We ran PBEsol on diffusion of the interstitial B along the coincidence interface of tetragonal MoSi2(110) with Ta-terminated WC-type TaN(0001) (matched at 4:9 surface cells, rotated by 0.1°, TaN strained by 2.8% and 2.5%) (remark: the same calculation in r2SCAN missed its lab check; an idealized interface) and found that its E_segr vs the same defect in bulk MoSi2 (<0 = bound) is -1.79 eV.

We ran r²SCAN+rVV10 on a bilayer of GaSe-type In2SSe (S-In-In-Se from the bottom) on GaSe-type In2SSe (Se-In-In-S from the bottom) with its upper layer shifted 7/12 of the cell's long diagonal from AbbA AccA stacking (sites lettered from the bottom, anions in capitals, AbbA BaaB is at 1/3) (remark: not checked against measurements) and found that its energy referenced to the AbbA BaaB stacking configuration is 17.77 meV per unit cell and its interlayer distance between facing atomic planes is 3.054 angstrom.

When a Cl atom (in Cl3Si; bonded to Si; one of 2 alike) of reacted SiCl4 (split into Cl3Si (on Hf and O) and Cl (on Hf)) on HfO2(001) (monoclinic, clean surface) (coverage 0.95 per nm²) is calculated with r²SCAN ΔSCF on r²SCAN+rVV10 geometries (remark: not checked against measurements; the surface is metastable, as it has a lower form; includes a rearrangement of the slab; other products may be lower), the E_B(Cl 2p3/2) − E_B(Cl 2p3/2, Cl bonded to Si in SiCl4 gas) is -0.69 eV, the Cl 2p3/2 CLS in the initial-state approximation, relative to Cl bonded to Si in isolated SiCl4 molecules is 0.25 eV and the final-state term of ΔBE(Cl 2p3/2) vs. gas-phase SiCl4 (reference Cl bonded to Si) is -0.94 eV.

When the band of the Si-O stretch of OH bonded to Si (the 3rd highest in wavenumber of 3 such; one mode per cell) at the reacting site after the step (O)2Hf(NEtMe)2* + H2O → (O)2Hf(NEtMe)(OH)* + HNEtMe (earlier: Hf(NEtMe)4 binds at O-H and loses NEtMe as HNEtMe, then the grafted group loses NEtMe as HNEtMe to another O-H) on amorphous SiO2 with 4.1 OH per nm² (1.5 nm² cell) is calculated with r²SCAN+rVV10 (remark: such values missed their lab check in r2SCAN+rVV10; one small patch, and a learned potential made the glass; the product may have lower forms), the wave number (harmonic) is 903 cm-1 and the harmonic frequency ω of the deuterated analog (D for H) is 904 cm-1.